Calculated properties

rev-vdW-DF2 run on the reaction PFO* → PF* + O* on Pt(111) (remark: not checked against measurements) finished: reaction energy with each species adsorbed separately = 0.69 eV
RPBE//rev-vdW-DF2 run on the reaction Rh(acac)(CO)* → Rh(acac)* + CO* on Rh(100), acac: acetylacetonate (remark: this method puts whole depositions too far uphill) finished: reaction energy with each species adsorbed separately = 0.18 eV
optB88-vdW//rev-vdW-DF2 run on bond scission in adsorbed CH3CH2CH2CH yielding CH3CH2CH2C* + H* on the Si/Ti-terminated (131) plane of the C54 polymorph of TiSi2 (Miller indices for a < b < c) (remark: not checked against measurements) finished: reaction energy with each species adsorbed separately = 0.15 eV
optB88-vdW//rev-vdW-DF2 run on the reaction AlH(CH3)2* → Al(CH3)2* + H* on Al-terminated RuAl(100) precovered with 3.1 (Cp) per nm², 1.61 nm² cell (remark: this method puts whole depositions too far uphill; an adsorbed state may be short-lived) finished: reaction energy with each species adsorbed separately = 0.00 eV
r2SCAN+rVV10//rev-vdW-DF2 run on CNH2* dissociation into NH2* and C* on Si-terminated HfSi(210), cell axes b < c < a (remark: not checked against measurements; the surface itself rearranges) finished: reaction energy with each species adsorbed separately = 0.15 eV
r2SCAN+rVV10//rev-vdW-DF2 run on elementary step *PH2 → *PH + *H on tetragonal-phase MoSi2(110) with mixed Mo/Si termination (remark: not checked against measurements) finished: reaction energy with each species adsorbed separately = -0.36 eV
optB88-vdW//rev-vdW-DF2 run on CH3CH(CH3)NCHCHNC(CH2)CH3* → CH3C(CH2)NCHCHNC(CH3)CH3* + H* on the Al-terminated NiAl(100) surface (remark: not checked against measurements) finished: reaction energy with each species adsorbed separately = -0.32 eV
HSE06-D3(BJ)//r2SCAN+rVV10 with a ωB97M-V cluster correction run on H-passivated Ge(001)-(2×1), reaction H(g) + H* → H2(g) (abstraction by a radical) at a surface Sn atom next to Ge, cell cross-section 2.56 nm² parallel to the surface (remark: not checked against measurements) finished: reaction energy from separated reactants to separated products = -1.75 eV, energy of the adsorbed products relative to the separated reactants, before desorption = -1.77 eV, desorption energy E_des (gaseous product) = 0.02 eV
RPBE//rev-vdW-DF2 run on dissociation of adsorbed CHCCHCHCC into adsorbed CCHCHCC and CH on the Al-terminated (110) surface of D0₂₃ ZrAl3 (remark: not checked against measurements) finished: reaction energy with each species adsorbed separately = 0.15 eV
r2SCAN+rVV10//rev-vdW-DF2 run on the reaction Cu(P(CH3)3)(acac)* → Cu(P(CH3)3)* + acac* on Al-terminated θ-CuAl2(001) precovered with 10.9 Al per nm², 1.83 nm² cell, acac: acetylacetonate (remark: this method puts whole depositions too far uphill; the surface itself rearranges; an adsorbed state may be short-lived; it may split as it lands; the layer rearranges into a higher form than its reference, and a lower one may exist) finished: reaction energy with each species adsorbed separately = -1.69 eV
rev-vdW-DF2 on r2SCAN+rVV10 geometries run on amorphous SiC:H with a hydrogen content of 42 at.% (simulation cell Si40C44H60), reaction Si-CH3 + HBr → Si-Br + CH4 of one molecule with one Si-CH3 bond, for cleavage of one typical Si–C bond of length 1.86 Å, Si center bound to 4 C, departing C bound to 3 H and 1 Si, angles at C of 107°, 113° and 114° to the bond (remark: the same calculation in r2SCAN+rVV10 missed its lab check on reaction energies; the glass is a bond-switching model) finished: reaction energy ΔE (from the isolated molecule and bare glass, byproduct released as gas, negative if favorable) = -1.18 eV
r2SCAN+rVV10//rev-vdW-DF2 run on surface reaction SiBr3Cl(ads) → SiBr3(ads) + Cl(ads) on ScSi(010) with mixed Sc/Si termination (c < a < b) (remark: not checked against measurements) finished: reaction energy with each species adsorbed separately = -1.40 eV